Calculations on V3Co4Zn [R-3m] (in the Ti3Co4Zn lattice) with r²SCAN+rVV10 yield a density of states within about 0.2 eV of the Fermi energy of 0.627 states/eV per atom, a spin polarization around the Fermi energy of 96.15 % and a max. atomic spin moment ms of 1.528 Bohr magnetons. Calculations on Cu2ZnSiS4 [Pmn21] (under biaxial strain of +1.5% in the (001) plane, other dimensions fixed) with GGA-PBEsol (remark: doubtful) yield a static relative permittivity of 9.9.